Computed values

crystal	system	method	remark	result
amorphous Ga-Zn oxide (Ga:Zn = 1:1)	Ga atom (bonded to 4 O; 3.46 Å from the defect) at interstitial H (charge -1; as a hydroxyl; nearest metals Zn at 2.4 Å, Ga at 2.5 Å, Ga at 2.6 Å, Zn at 2.6 Å and Ga at 2.9 Å)	LAK on r²SCAN geometries	such values missed their lab check; a learned potential made the glass; metals trap two of the electrons	quadrupole coupling C_Q of ⁷¹Ga -9.2 MHz
amorphous In-Ga-Zn oxide (In:Ga:Zn = 2:1:2)	Ga atom (bonded to 5 O; to 4 O without the defect; 3.36 Å from the defect) at an O vacancy holding two H (charge 0; as two H on metals; the missing O was bonded to 2 In and 1 Zn; nearest metals Zn at 2.0 Å, In at 2.1 Å, Zn at 2.9 Å, In at 3.1 Å and Zn at 3.4 Å)	LAK on r²SCAN geometries	such values missed their lab check; a learned potential made the glass; includes a lasting rearrangement of the glass	quadrupole coupling C_Q of ⁷¹Ga -13.0 MHz
Ga2O3 (amorphous)	Ga atom (bonded to 4 O; 3.59 Å from the defect) at an O vacancy with one H 2.5 Å away (charge -1; as H on metal; the missing O was bonded to 3 Ga; the metals nearest to the vacant site are Ga at 1.1 Å, Ga at 1.6 Å, Ga at 2.5 Å, Ga at 3.1 Å and Ga at 3.4 Å)	LAK on r²SCAN geometries	such values missed their lab check; a learned potential made the glass; metals trap two of the electrons	quadrupole coupling C_Q of ⁷¹Ga 16.4 MHz
In-Ga-Zn oxide (amorphous, 1:2:1 metal atomic ratio)	Ga atom (neighbours O at 1.93, 1.94, 1.95 and 2.14 Å; H at 1.59 Å; nearest metal Zn at 2.88 Å; 1.59 Å from the defect) at an O vacancy holding one H (charge -1; as H on metal; the missing O was bonded to 1 In, 1 Ga and 1 Zn; nearest metals In at 1.6 Å, Zn at 1.9 Å, Ga at 2.1 Å, Ga at 3.1 Å and Ga at 3.3 Å)	r²SCAN	such values missed their lab check; a learned potential made the glass; it may ionize in a larger cell; metals trap two of the electrons, and in HSE06 such forms are almost never as stable as charge +1; includes a lasting rearrangement of the glass	quadrupole coupling C_Q of ⁷¹Ga -11.9 MHz; field-gradient asymmetry η 0.71
a-InGaO (In:Ga = 1:2)	Ga atom (bonded to 4 O; to 5 O without the defect; 2.97 Å from the defect) at an O vacancy (charge +2; the missing O was bonded to 1 In and 2 Ga; nearest metals In at 2.1 Å, Ga at 2.2 Å, Ga at 2.4 Å, Ga at 3.0 Å and Ga at 3.7 Å)	r²SCAN	such values missed their lab check; a learned potential made the glass; includes a lasting rearrangement of the glass	quadrupole coupling C_Q of ⁷¹Ga -16.4 MHz; field-gradient asymmetry η 0.64
amorphous In-Ga oxide (In:Ga = 2:1)	Ga atom (bonded to 5 O; 3.55 Å from the defect) at an O vacancy holding two H (charge 0; as two H on metals; the missing O was bonded to 2 In and 1 Ga; nearest metals Ga at 1.9 Å, In at 2.0 Å, In at 2.1 Å, In at 3.4 Å and In at 3.8 Å)	LAK on r²SCAN geometries	such values missed their lab check; a learned potential made the glass; the structure isn't a minimum in HSE06; includes a lasting rearrangement of the glass	quadrupole coupling C_Q of ⁷¹Ga -9.2 MHz
In-Ga-Zn oxide (amorphous, 1:3:2 metal atomic ratio)	Ga atom (bonded to 4 O; 3.85 Å from the defect) at interstitial H (charge +1; as a hydroxyl; nearest metals Zn at 2.4 Å, In at 2.5 Å, Zn at 2.6 Å, Ga at 2.8 Å and Zn at 3.5 Å)	HSE06 on r²SCAN geometries	such values missed their lab check; a learned potential made the glass	quadrupole coupling C_Q of ⁷¹Ga 21.2 MHz
a-GaZnO (Ga:Zn = 1:2)	Ga atom (bonded to 4 O at 1.86 to 1.89 Å), defect-free, quenched sample 3	r²SCAN with semicore states	such values missed their lab check; a learned potential made the glass	quadrupole coupling C_Q of ⁷¹Ga -4.5 MHz
amorphous In-Ga-Zn oxide (In:Ga:Zn = 3:1:2)	Ga atom (bonded to 5 O; 3.29 Å from the defect) at an O vacancy with one H 3.3 Å away (charge -1; as H on metal; the missing O was bonded to 3 In and 1 Zn; the metals nearest to the vacant site are In at 1.7 Å, In at 2.1 Å, In at 2.5 Å, In at 2.7 Å and Zn at 3.7 Å)	r²SCAN	such values missed their lab check; a learned potential made the glass; it may ionize in a larger cell; metals trap two of the electrons, and in HSE06 such forms are almost never as stable as charge +1	quadrupole coupling C_Q of ⁷¹Ga 10.8 MHz; field-gradient asymmetry η 0.68
a-GaZnO (Ga:Zn = 2:1)	Ga atom (bonded to 4 O; 3.54 Å from the defect) at an O vacancy (charge 0; the missing O was bonded to 3 Ga; nearest metals Ga at 1.6 Å, Ga at 1.7 Å, Zn at 3.4 Å, Zn at 3.4 Å and Ga at 3.5 Å)	HSE06 on r²SCAN geometries	such values missed their lab check; a learned potential made the glass; includes a lasting rearrangement of the glass	quadrupole coupling C_Q of ⁷¹Ga 22.4 MHz
a-GaZnO (Ga:Zn = 5:1)	Ga atom (bonded to 4 O; 3.62 Å from the defect) at an O vacancy (charge +2; the missing O was bonded to 2 Ga and 1 Zn; nearest metals Ga at 1.8 Å, Zn at 2.4 Å, Ga at 2.5 Å, Ga at 3.2 Å and Ga at 3.5 Å)	LAK on r²SCAN geometries	such values missed their lab check; a learned potential made the glass	quadrupole coupling C_Q of ⁷¹Ga 24.1 MHz
a-InGaZnO4 model prepared by cooling at 3 K/ps	Ga atom (bonded to 5 O at 1.85 to 2.03 Å) (the higher in coupling of 2 such), defect-free, quenched sample 6	LAK on r²SCAN geometries	such values missed their lab check; a learned potential made the glass; the sign means little, as η is near 1	quadrupole coupling C_Q of ⁷¹Ga -16.3 MHz
In-Ga-Zn oxide (amorphous, 2:3:1 metal atomic ratio)	Ga atom (bonded to 4 O at 1.84 to 1.96 Å), defect-free, quenched sample 3	LAK on r²SCAN geometries	such values missed their lab check; a learned potential made the glass	quadrupole coupling C_Q of ⁷¹Ga -24.1 MHz
a-InGaO (In:Ga = 1:5)	Ga atom (bonded to 4 O; 2.88 Å from the defect) at interstitial H (charge -1; as H on metal; nearest metals Ga at 1.5 Å, Ga at 2.7 Å, Ga at 2.9 Å, In at 3.2 Å and Ga at 3.3 Å)	LAK on r²SCAN geometries	such values missed their lab check; a learned potential made the glass; usually not the lowest form at this charge; includes a lasting rearrangement of the glass	quadrupole coupling C_Q of ⁷¹Ga -16.6 MHz
In-Ga-Zn oxide (amorphous, 1:4:1 metal atomic ratio)	Ga atom (bonded to 4 O; 2.98 Å from the defect) at an O vacancy (charge +2; the missing O was bonded to 3 Ga; nearest metals Ga at 1.6 Å, Ga at 2.3 Å, Ga at 3.0 Å, Ga at 3.2 Å and Ga at 3.3 Å)	LAK on r²SCAN geometries	such values missed their lab check; a learned potential made the glass; includes a lasting rearrangement of the glass	quadrupole coupling C_Q of ⁷¹Ga 25.1 MHz
amorphous In-Ga oxide (In:Ga = 1:1)	Ga atom (bonded to 5 O; 2.96 Å from the defect) at interstitial H (charge -1; as a hydroxyl; nearest metals In at 2.5 Å, In at 2.5 Å, In at 2.6 Å, In at 2.8 Å and Ga at 3.0 Å)	HSE06 on r²SCAN geometries	such values missed their lab check; a learned potential made the glass; metals trap two of the electrons, and in HSE06 such forms are almost never as stable as charge +1; includes a lasting rearrangement of the glass	quadrupole coupling C_Q of ⁷¹Ga -16.2 MHz
In-Ga-Zn oxide (amorphous, 4:1:1 metal atomic ratio)	Ga atom (bonded to 4 O; 2.61 Å from the defect) at an O vacancy (charge +2; the missing O was bonded to 2 In and 1 Ga; nearest metals In at 2.3 Å, Ga at 2.6 Å, In at 2.8 Å, Zn at 3.0 Å and In at 3.8 Å)	LAK on r²SCAN geometries	such values missed their lab check; a learned potential made the glass	quadrupole coupling C_Q of ⁷¹Ga 27.1 MHz
amorphous In-Ga-Zn oxide (In:Ga:Zn = 1:1:2)	Ga atom (bonded to 4 O and 1 H; to 5 O without the defect; 2.02 Å from the defect) at an O vacancy with one H 3.1 Å away (charge -1; as H on metal; the missing O was bonded to 1 In, 1 Ga and 2 Zn; the metals nearest to the vacant site are In at 1.7 Å, In at 2.1 Å, Zn at 2.2 Å, Ga at 2.7 Å and Zn at 3.2 Å)	r²SCAN	such values missed their lab check; a learned potential made the glass; metals trap two of the electrons, and in HSE06 such forms are almost never as stable as charge +1; includes a lasting rearrangement of the glass	quadrupole coupling C_Q of ⁷¹Ga -28.6 MHz; field-gradient asymmetry η 0.89
In-Ga-Zn oxide (amorphous, 2:1:1 metal atomic ratio)	Ga atom (bonded to 4 O; to 5 O without the defect; 2.88 Å from the defect) at interstitial H (charge +1; as a hydroxyl; nearest metals Zn at 2.5 Å, In at 2.6 Å, Zn at 2.7 Å, Ga at 2.9 Å and Zn at 2.9 Å)	r²SCAN	such values missed their lab check; a learned potential made the glass; includes a lasting rearrangement of the glass	quadrupole coupling C_Q of ⁷¹Ga -30.0 MHz; field-gradient asymmetry η 0.36
In-Ga-Zn oxide (amorphous, 2:1:3 metal atomic ratio)	Ga atom (bonded to 4 O; 3.75 Å from the defect) at an O vacancy holding one H (charge +1; as H on metal; the missing O was bonded to 2 In and 1 Ga; nearest metals In at 2.1 Å, In at 2.3 Å, Ga at 2.7 Å, Zn at 3.0 Å and Ga at 3.2 Å)	LAK on r²SCAN geometries	such values missed their lab check; a learned potential made the glass; includes a lasting rearrangement of the glass	quadrupole coupling C_Q of ⁷¹Ga 13.7 MHz
In-Ga-Zn oxide (amorphous, 1:3:6 metal atomic ratio)	Ga atom (bonded to 4 O; 3.02 Å from the defect) at an O vacancy holding one H (charge -1; as H on metal; the missing O was bonded to 1 Ga and 3 Zn; nearest metals Zn at 1.5 Å, Ga at 1.7 Å, Zn at 2.0 Å, Zn at 2.3 Å and Ga at 3.4 Å)	HSE06 on r²SCAN geometries	such values missed their lab check; a learned potential made the glass; metals trap two of the electrons, and in HSE06 such forms are almost never as stable as charge +1	quadrupole coupling C_Q of ⁷¹Ga 13.5 MHz